First-principles data

## Ti2N2S (space group Cmc21)
DFT (PBEsol) results
effective mass of electrons: 0.96 m₀